First-principles data

Q: What does DD-PBE0 on HSE06 geometries give for the H–Zn complex (H_i–Zn_Ga) in monoclinic ZnGaInO4 (space group P2/m) (Ga and Zn ordered in rows, charge +1, spin 1/2, about C1 symmetry, nucleus: Zn with 5 O at 1.93 to 2.17 Å, part of the defect, 2.06 Å from the atom with the most spin) (remark: the isotropic part lacks core polarization)?
A: The a_iso(⁶⁷Zn) is -13.1 MHz and the Zn-67 anisotropic HFCC A_dip (A∥ = A_iso + 2A_dip) is -0.67 MHz.

Task: estimate the PBEsol on HSE06 geometries result for the H–Cu complex (H_i–Cu_Zn) in ZnO (charge +1, spin 1/2, about Cs symmetry, nucleus: Zn with 4 O at 1.96 to 1.98 Å, 3.37 Å from the atom with the most spin, mean of 2 alike) (remark: the isotropic part lacks core polarization).
Answer: a_iso(⁶⁷Zn) -2.07 MHz and Zn-67 anisotropic HFCC A_dip (A∥ = A_iso + 2A_dip) 0.45 MHz

Task: estimate the r2SCAN on HSE06 geometries result for the F–Zn complex (F_i–Zn_Si) in Si (charge 0, spin 1/2, about Cs symmetry, nucleus: Zn with 1 F at 2.07 Å and 3 Si at 2.32 to 2.51 Å, part of the defect, 2.51 Å from the atom with the most spin) (remark: the isotropic part lacks core polarization).
Answer: a_iso(⁶⁷Zn) -22.8 MHz and Zn-67 anisotropic HFCC A_dip (A∥ = A_iso + 2A_dip) 10.7 MHz